La$_3$SeS$_2$ (space group No. 164) by GAM => formation enthalpy -1.71 eV atom⁻¹
InGaSb2P4 (space group Amm2) by hybrid DFT (HSE06) => formation enthalpy 0.05 eV atom⁻¹
Cu$_3$Ir$_4$Si$_2$ (space group No. 164) by MACE-MPA-0 (machine-learned potential) => formation enthalpy -0.25 eV atom⁻¹
HfPt2SSe5 (space group P3m1) by rVV10 => formation enthalpy -0.67 eV atom⁻¹
Cd$_2$MgS$_2$Te (space group No. 44) by TPSS => formation enthalpy -0.76 eV atom⁻¹
Ta$_3$MoSi$_2$ (space group No. 42) by DFT (r2SCAN) => formation enthalpy -0.53 eV atom⁻¹
Pd2CuIn (space group P4/mmm) by BLYP => formation enthalpy -0.31 eV atom⁻¹
In$_2$PBi (space group No. 122) by optB88-vdW (remark: doubtful: it includes the strain energy of another functional's geometry) => formation enthalpy -0.08 eV atom⁻¹
RbKBr$_2$F$_2$ (space group No. 63) by optB88-vdW => formation enthalpy -2.24 eV atom⁻¹
In2Ga3As4Sb (space group R3m) by DFT-LDA (remark: doubtful: it includes the strain energy of another functional's geometry) => formation enthalpy -0.20 eV atom⁻¹
Zn2GeSiSb4 (space group I-42m) by TM (remark: doubtful: it includes the strain energy of another functional's geometry) => formation enthalpy 0.12 eV atom⁻¹
ScAgCuGa (space group No. 216) by r2SCAN+rVV10 => formation enthalpy -0.32 eV atom⁻¹
Nb$_2$CrMn (space group No. 225) by DFT (PBEsol) => formation enthalpy -0.06 eV atom⁻¹
Ba$_2$BiNbO$_6$ (space group No. 12) by optB86b-vdW (remark: doubtful: it includes the strain energy of another functional's geometry) => formation enthalpy -2.68 eV atom⁻¹
Sn$_6$SeTe$_5$ (space group No. 12) by hybrid DFT (HSE06) => formation enthalpy -0.28 eV atom⁻¹
Mg$_2$Cd$_2$S$_3$Te (space group No. 65) by hybrid DFT (HSE06) => formation enthalpy -0.92 eV atom⁻¹